Simulation summary

Calculations on WMoIrPt (space group Pmm2) (+2% uniaxial strain along [001]) with r2SCAN (remark: doubtful) yield an energy relative to the unstrained cell of 8.812 meV/atom.
With AM05, we obtain for ordered Ba₀.₅Sr₀.₅HfO₃ (space group P4/mmm) (uniaxially strained by +0.8% along [100]) an energy relative to the unstrained cell of 0.910 meV/atom and a uniaxial stress, positive in tension of 2.549 GPa.
Calculations on anti-Ruddlesden-Popper Ca₄P₂O (sheared by +1.12% between the [001] and [110] axes) with PET-OMat-S (machine-learned potential) yield an energy relative to the unstrained cell of 0.373 meV/atom and a shear stress of 0.473 GPa.
Calculations on C14 TiZn₂ (space group P6₃/mmc) (under biaxial strain of +3% in the (0001) plane) with PET-OMat-S (machine-learned potential) yield an energy relative to the unstrained cell of 15.23 meV/atom and a mean in-plane stress, positive in tension of 5.081 GPa.
Calculations on intermetallic Ta₂MoCo₉ (space group R-3m) (+1.6% uniaxial deformation along [0001], cell otherwise fixed) with PET-OMat-S (machine-learned potential) yield an energy relative to the unstrained cell of 3.812 meV/atom and a uniaxial stress, positive in tension of 6.298 GPa.
With r2SCAN, we obtain for Na2Cu4S3 (space group C2/m) (-2.4% biaxial strain in the (010) plane) an energy relative to the unstrained cell of 6.045 meV/atom and a mean in-plane stress, positive in tension of -2.604 GPa.
With PET-OMat-S+D3(BJ) (machine-learned potential), we obtain for ordered Ga₀.₅Al₀.₅P₀.₅Sb₀.₅ (space group Pmm2) (under biaxial strain of +1% in the (010) plane) an energy relative to the unstrained cell of 1.884 meV/atom and a mean in-plane stress, positive in tension of 1.259 GPa.
Calculations on CdHgSeTe (space group P3m1) (-1% uniaxial strain along [0001]) with Stillinger-Weber (force field) yield an energy relative to the unstrained cell of 0.601 meV/atom and a uniaxial stress, positive in tension of -0.628 GPa.
Calculations on WTi3Si4 (space group Pmm2) (-0.5% uniaxial strain along [001]) with r2SCAN yield an energy relative to the unstrained cell of 0.236 meV/atom and a uniaxial stress, positive in tension of -0.646 GPa.
With CHGNet 0.3.0+D3(BJ) (machine-learned potential), we obtain for Sc2InN3 (space group P-3m1) (-2% uniaxial strain along [0001]) an energy relative to the unstrained cell of 2.255 meV/atom and a uniaxial stress, positive in tension of -3.068 GPa.
With PBEsol, we obtain for the indium gallium magnesium oxide InGaMgO₄ (space group R3m) (under biaxial strain of -3% in the (0001) plane) an energy relative to the unstrained cell of 19.74 meV/atom and a mean in-plane stress, positive in tension of -9.228 GPa.
With PET-OMat-S (machine-learned potential), we obtain for Al₂NP (space group P3m1) (under biaxial strain of +1.2% in the (0001) plane) an energy relative to the unstrained cell of 2.666 meV/atom and a mean in-plane stress, positive in tension of 2.372 GPa.
Calculations on SnGeSi (space group P3m1) (+2.4% uniaxial strain along [0001], other dimensions held) with GFN1-xTB (tight binding) yield an energy relative to the unstrained cell of 5.375 meV/atom and a uniaxial stress, positive in tension of 2.707 GPa.
Calculations on intermetallic Ti₃W₃Ir₂ (space group Pmm2) (under biaxial strain of +1.2% in the (001) plane) with MACE-MPA-0 (machine-learned potential) yield an energy relative to the unstrained cell of 5.828 meV/atom and a mean in-plane stress, positive in tension of 4.903 GPa.
Calculations on ordered Zr₀.₅Ti₀.₅Si₀.₇₅Ge₀.₂₅ (space group Pm) (sheared by +1.5% between the [100] and [001] axes) with MACE-MPA-0 (machine-learned potential) yield an energy relative to the unstrained cell of 0.995 meV/atom and a shear stress of 1.293 GPa.
Calculations on ordered Ga₀.₅Al₁.₅O₃ (space group R3) (+1.5% biaxial strain in (11-20), no Poisson relaxation) with PET-MAD-S 1.6 (machine-learned potential) yield an energy relative to the unstrained cell of 6.670 meV/atom and a mean in-plane stress, positive in tension of 7.792 GPa.